According to MACE-MPA-0 (machine-learned potential), Cr5Si in P-3m1 has a mean atomic volume of 11 Å3/atom.